Calculated properties

- Al₃P₂As (space group P4̄m2, no. 115), at 1 GPa: HSE theoretical band gap 2.10 eV